DFT results

Crystal & Space group & Method & Result \\
\hline
Ag3MnI6O18 & P-1 & r²SCAN & effective mass of holes at 22° to the ac-plane normal 7.1 m₀; effective mass of holes at an angle of 10° to [10−1] 11 m₀; effective mass of holes at an angle of 16° to [111] 17 m₀ \\
C11H16O2 & P2_1 & r²SCAN+rVV10 & hole effective mass at 7 degrees from the direction perpendicular to the bc plane 11 m₀; hole eff. mass (7° from c) 25 m₀; mh* (∥ b) 27 m₀ \\
Ag2BaSeS & I4cm & r²SCAN+rVV10 & hole eff. mass (ab plane) 1.5 m₀; effective mass of holes in the c direction 2.5 m₀ \\
Sr2B5O9(OH) & P21/c & r²SCAN & hole effective mass at 5° from the c* axis 8.6 m₀; mh* (∥ b) 12 m₀; m* of holes at 5° from the a-axis 24 m₀ \\
RuOF2 & P2_1/c & r²SCAN & mh* (∥ b) 3.6 m₀; hole effective mass perpendicular to the bc plane 7.9 m₀; effective mass of holes in the c direction 14 m₀ \\
NiCu2O4 & C2/m & r²SCAN+U & mh* (∥ b) 2.3 m₀; hole effective mass at 30° from the c* axis 2.5 m₀; effective mass of holes at an angle of 10° to [10−1] 8.3 m₀ \\
AgK4Rb3F8 & C2/m & r²SCAN & effective mass of holes in the c direction 22 m₀; mh* (∥ b) 29 m₀ \\
KIrS2 & R-3m & r²SCAN & hole eff. mass (ab plane) 0.81 m₀; effective mass of holes in the c direction 2.0 m₀ \\
FeLa2SbO7 & Imma & r²SCAN+U & hole effective mass along the a axis 1.8 m₀; mh* (∥ b) 4.5 m₀; effective mass of holes in the c direction 5.5 m₀ \\
Ta7GdO19 & P-6c2 & r²SCAN & hole eff. mass (ab plane) 11 m₀; effective mass of holes in the c direction 8.4 m₀ \\
CuGa2Cl8 & P21/c & r²SCAN+rVV10 & mh* (∥ b) 4.9 m₀; effective mass of holes at an angle of 23° to [10−1] 25 m₀ \\
Mg2MnP2O8 & P2_1/c & r²SCAN+U & mh* (∥ b) 36 m₀; hole eff. mass (13° from c) 42 m₀ \\
PaInSe3 & Cmcm & r²SCAN+rVV10 & hole effective mass along the a axis 1.2 m₀; effective mass of holes in the c direction 1.4 m₀; mh* (∥ b) 1.8 m₀ \\
Tl2NiCl2F2 & C2/m & r²SCAN+U+rVV10 & m* of holes at 2° from the a-axis 0.83 m₀; hole effective mass at 2° from the c* axis 2.8 m₀; mh* (∥ b) 3.8 m₀ \\
NaCr2CmO8 & I-4m2 & r²SCAN & effective mass of holes in the c direction 3.4 m₀ \\
Mn4P3O12 & Cc & r²SCAN+U & hole eff. mass (4° from c) 2.0 m₀; hole effective mass at 4 degrees from the direction perpendicular to the bc plane 30 m₀ \\
GdRbP2S6 & P-1 & r²SCAN+rVV10 & effective mass of holes at an angle of 21° to [111] 0.88 m₀; hole eff. mass (23° from c) 1.4 m₀; effective mass of holes at an angle of 11° to [1−10] 3.9 m₀ \\
RbPSeS2 & Immm & r²SCAN+rVV10 & hole effective mass along the a axis 0.75 m₀; effective mass of holes in the c direction 1.4 m₀; mh* (∥ b) 3.3 m₀ \\
Rb2YP2S7 & C2 & r²SCAN+rVV10 & mh* (∥ b) 0.79 m₀; effective mass of holes at an angle of 27° to [101] 1.8 m₀; effective mass of holes at an angle of 16° to [10−1] 3.2 m₀ \\
KBC4N4 & I41/a & r²SCAN & hole eff. mass (ab plane) 9.3 m₀; effective mass of holes in the c direction 22 m₀ \\
Fe4P3O12 & Cc & r²SCAN+U & effective mass of holes in the c direction 32 m₀ \\
AgRb4Cl6 & P4/mnc & r²SCAN+rVV10 & hole eff. mass (ab plane) 29 m₀; effective mass of holes in the c direction 1.4 m₀ \\
Pb5Zr4TiO15 & P1 & r²SCAN & hole effective mass at 12 degrees from the direction perpendicular to the bc plane 0.68 m₀; effective mass of holes at 9° to the b-axis 1.3 m₀; hole effective mass at 18° from the c* axis 1.7 m₀ \\
MoW3Te4Se4 & P3m1 & r²SCAN+rVV10 & hole eff. mass (ab plane) 0.60 m₀ \\